DFT results

We ran HSE06 ΔSCF on r2SCAN+rVV10 geometries on a C atom (in C9H17HfN2; bonded to 3 H and N; one of 4 alike) of the adsorbed product of the step N-H* + HfCp(NMe2)3 → N-Hf(C5H5)(NMe2)2* + HNMe2 on β-Si3N4(0001) with 6.0 NH2 and 6.0 NH per nm² (coverage 0.67 per nm²) (remark: not checked against measurements; the product may have lower forms) and found that its ΔBE(C 1s) vs. C bonded to 3 H and 1 N in HfCp(NMe2)3(g) is -0.98 eV.

We ran HSE06 ΔSCF on r2SCAN+rVV10 geometries on a C atom (bonded to 3 H and C; one of 3 alike) of intact adsorbed InEt3 on hydroxylated α-Al₂O₃(0001) surface with 15.3 bridging OH groups per nm² (areal coverage of 0.73 per square nanometer) (remark: not checked against measurements) and found that its core-level C 1s binding-energy shift (relative to C bonded to 3 H and C in gaseous InEt3) is -1.36 eV.

When a C atom (bonded to 4 Si at 1.83 to 1.91 Å; 2.7 Å from the defect's centre; 1.4 Å into the 4H-SiC from the interface at the Si face (0001) of 4H-SiC) at a C dangling bond (backed by three Si, a C adatom on the hollow site) (charge -1; 0.4 Å into the amorphous SiO2 from the interface at the Si face (0001) of 4H-SiC) in a stack of SiO₂ on the {0001} faces of 4H-SiC (structural model 4) is calculated with r2SCAN ΔSCF on HSE06 geometries (remark: atoms' shifts narrowly missed their lab check; one small model of the interface), the C 1s core-level shift relative to the mean binding energy inside defect-free 4H-SiC is -1.00 eV.

When a C atom (bonded to H and 2 C, and to Cu of the surface; one of 3 alike) of intact adsorbed pyridine on clean Cu(100) surface (areal coverage of 0.99 per square nanometer) is calculated with RPBE ΔSCF on r2SCAN+rVV10 geometries (remark: not checked against measurements), the core-level C 1s binding-energy shift (relative to C bonded to H and 2 C in gaseous pyridine, 1.39 and 1.39 Å from its heavy neighbours, after adding the adsorbate-free surface's work function) is -2.24 eV.

When a C atom (in CH4O2S, which has no bond to the surface; bonded to 3 H and S) of reacted MeSO3H (split into CH4O2S (with no bond to the surface) and O (on Si)) on Si(100)-2×1 surface saturated with H–Si–Si–OH dimers, all oriented the same way within a row (areal coverage of 0.85 per square nanometer) is calculated with HSE06 ΔSCF on r2SCAN+rVV10 geometries (remark: not checked against measurements; other products may be lower), the chemical shift ΔE_b of the C 1s core level relative to C with 3 H and one S as bonded neighbours in an isolated CH3SO3H molecule is -2.51 eV.

We ran PBEsol ΔSCF on r2SCAN+rVV10 geometries on a C atom (in C4H8O; bonded to 2 H and 2 C; C-C 1.52 Å) of reacted butanal (inserted into a surface Si-O bond) on OH-terminated amorphous SiO₂ (4.1 OH nm⁻²) (areal coverage of 0.69 per square nanometer) (remark: not checked against measurements; one small patch, and a learned potential made the glass; the surface is metastable, as it has a lower form; other products may be lower) and found that its core-level C 1s binding-energy shift (relative to C bonded to 2 H and 2 C in gaseous butanal, 1.52 and 1.52 Å from its heavy neighbours) is -0.74 eV.

When the boron–vacancy pair (Vac_{C}–B_{C}) in C (carbon) (space group Fd3̄m) (charge +1, atom: C with 3 C at 1.53 to 1.56 Å and 1 B at 1.54 Å, 1.5 Å from the defect) is calculated with HSE06 ΔSCF on r2SCAN geometries (remark: such values missed their lab check), the C 1s core-electron binding energy shift (ΔCEBE) relative to the pristine lattice is -0.39 eV.

We ran PBEsol ΔSCF on r2SCAN+rVV10 geometries on a C atom (in C3H9Si; bonded to 3 H and Si; one of 3 alike) of the adsorbed product of the step O-H* + SiMe3(NMe2) → O-SiMe3* + HNMe2 on 4H-SiC(0001):OH (all top Si atoms singly terminated) (areal coverage of 1.02 per square nanometer) (remark: not checked against measurements; an idealized termination; the product may have lower forms) and found that its XPS chemical shift of C 1s with respect to C bonded to 3 H and one Si in gaseous (dimethylamino)trimethylsilane is -0.81 eV.

When a C atom (in C3H8AlO2; bonded to H, O and 2 C) of the adsorbed product of the step O-AlMe(OiPr)* + H2O → O-Al(OH)(OiPr)* + CH4 (earlier: AlMe2(OiPr) monomer binds at O-H and loses Me as CH4) on OH-terminated amorphous InGaZnO₄ (6.9 OH nm⁻²) (areal coverage of 0.86 per square nanometer) is calculated with PBEsol ΔSCF on r2SCAN+rVV10 geometries (remark: not checked against measurements; one small patch, and a learned potential made the glass; the surface is metastable, as it has a lower form; the product may have lower forms), the C 1s BE shift from gas-phase DMAI (reference atom: C bonded to H, O and 2 C) is -0.54 eV.

We ran PBEsol ΔSCF on r2SCAN+rVV10 geometries on a C atom (in C2H3O2; bonded to 2 O and C) of reacted acetic acid (split into C2H3O2 (on Hf) and H (on O)) on clean m-HfO₂(1̄11) (areal coverage of 0.76 per square nanometer) (remark: not checked against measurements; other products may be lower; less sure, as electrons probably drifted into a level that the hole pulls down) and found that its ΔBE(C 1s) vs. C bonded to 2 O and C in AcOH(g) is -1.34 eV.

We ran r2SCAN ΔSCF on r2SCAN+rVV10 geometries on a C atom (in CH3; bonded to 3 H, and to Ir of the surface) of the adsorbed product of the step NMe2* → NMe* + CH3* (earlier: NMe2 is adsorbed alone) on bare Ir(111) (coverage 0.98 per nm²) (remark: not checked against measurements; the product may have lower forms) and found that its core-level C 1s binding-energy shift (relative to C bonded to 3 H and N in gaseous HNMe2, after adding the adsorbate-free surface's work function) is -3.13 eV, its initial-state part of the C 1s shift (relative to C bonded to 3 H and N in gaseous HNMe2, after adding the adsorbate-free surface's work function) is 0.42 eV and its final-state (screening) part of the C 1s shift (relative to C bonded to 3 H and N in gaseous HNMe2, after adding the adsorbate-free surface's work function) is -3.55 eV.

When a C atom (in C2H6Al; bonded to 3 H and Al; one of 2 alike) of the adsorbed product of the step N-H* + AlMe3 → N-AlMe2* + CH4 on AlN(101̄0) fully covered with Al-NH₂ and N-H groups (one NH₂ per top Al, one H per top N) (areal coverage of 1.08 per square nanometer) is calculated with r2SCAN ΔSCF on r2SCAN+rVV10 geometries (remark: not checked against measurements; the product may have lower forms), the C 1s photoelectron binding-energy shift ΔE_b, taking C bonded to 3 H and Al in gaseous (CH3)3Al as zero is -1.71 eV, the initial-state shift ΔE_init(C 1s) relative to C bonded to 3 H and Al in a free AlMe3 molecule is -0.41 eV and the final-state (screening) part of the C 1s shift (relative to C bonded to 3 H and Al in gaseous AlMe3) is -1.30 eV.

We ran r2SCAN ΔSCF on r2SCAN+rVV10 geometries on a C atom (in C2H8N, which has no bond to the surface; bonded to 3 H and N; one of 2 alike) of reacted HNMe2 (turned into C2H8N (with H from the slab, with no bond to the surface)) on fully oxygen-covered TiN(111), with the O adatoms extending the N sublattice and a third of them carrying H (areal coverage of 1.08 per square nanometer) (remark: not checked against measurements; an idealized termination; other products may be lower; the hole is probably overscreened in this small cell; a charge-transfer final state, so the main line may lie higher) and found that its core-level C 1s binding-energy shift (relative to C bonded to 3 H and N in gaseous HNMe2, after adding the adsorbate-free surface's work function) is -0.06 eV and its final-state (screening) part of the C 1s shift (relative to C bonded to 3 H and N in gaseous HNMe2, after adding the adsorbate-free surface's work function) is -1.81 eV.

When a C atom (bonded to H and 2 C, and to 2 W of the surface) of intact adsorbed hexafluoroacetylacetone (enol) on clean W(110) surface (areal coverage of 0.88 per square nanometer) is calculated with PBEsol ΔSCF on r2SCAN+rVV10 geometries (remark: not checked against measurements), the core-level C 1s binding-energy shift (relative to C bonded to H and 2 C in gaseous Hhfac, after adding the adsorbate-free surface's work function) is -2.25 eV.

We ran RPBE ΔSCF on r2SCAN+rVV10 geometries on a C atom (bonded to 3 H and C; one of 2 alike) of intact adsorbed AlMe2(OiPr) on bare C54-TiSi2(001) (coverage 0.64 per nm²) (remark: not checked against measurements; the thin slab distorts; the surface is metastable, as it has a lower form; a bond of the surface opens) and found that its core-level C 1s binding-energy shift (relative to C bonded to 3 H and C in gaseous AlMe2(OiPr), after adding the adsorbate-free surface's work function) is -1.39 eV.

When a C atom (bonded to 3 H and C; one of 2 alike) of intact adsorbed AlMe2(OiPr) on bare Rh(111) (coverage 1.01 per nm²) is calculated with r2SCAN ΔSCF on r2SCAN+rVV10 geometries (remark: not checked against measurements; partly dissociated, with a bond stretched by over 18%; at best metastable, as a reacted form is lower), the core-level C 1s binding-energy shift (relative to C bonded to 3 H and C in gaseous AlMe2(OiPr), after adding the adsorbate-free surface's work function) is -0.85 eV, the initial-state part of the C 1s shift (relative to C bonded to 3 H and C in gaseous AlMe2(OiPr), after adding the adsorbate-free surface's work function) is 1.17 eV and the final-state (screening) part of the C 1s shift (relative to C bonded to 3 H and C in gaseous AlMe2(OiPr), after adding the adsorbate-free surface's work function) is -2.02 eV.